Simulation summary

transition-state theory on r2SCAN+rVV10 predicts that the etch step (*Si)SiHF2 + HF(g) → *SiH + SiHF3(g) (HF breaking the last Si-Si back bond) on Si(111), with one H on each top Si atom (1.15 nm² cell) (remark: this method missed its lab check on barriers) has a log10 of the reaction rate per free site (s⁻¹) from the gas at 1 Torr and 25 °C of -14.1, a log10 of the reaction rate per free site (s⁻¹) from the gas at 1 Torr and 250 °C of -7.0, a log10 of the reaction rate per free site (s⁻¹) from the gas at 1 Torr and 600 °C of -3.1, a lg(k/s⁻¹) at 25 °C, reactant already adsorbed of -9.1 and a lg(k/s⁻¹) at 250 °C, reactant already adsorbed of -0.3.
transition-state theory on r2SCAN+rVV10 gives the reaction SiH4(g) → SiH3* + H* (dissociative adsorption; SiH3 goes to the C atom and H to the Si atom) at the two atoms of one dimer (bare Si and bare C) on bare Si(001)-2×1 surface (surface cell area 2.36 nm²) (remark: this method missed its lab check on barriers) a log10 of the reaction rate per free site in s⁻¹ from the gas at 1 Torr and 400 °C of 3.8, a log10 of the reaction rate per free site in s⁻¹ from the gas at 1 Torr and 600 °C of 3.6, a log10 of the reaction rate per free site in s⁻¹ from the gas at 1 Torr and 800 °C of 3.5, a log10 of the reaction rate per free site in s⁻¹ from the gas at 1 Torr and 1000 °C of 3.4, a common logarithm of the rate constant in s⁻¹ for the adsorbed reactant to cross the barrier at 400 °C of 11.0 and a common logarithm of the rate constant in s⁻¹ for the adsorbed reactant to cross the barrier at 600 °C of 11.2.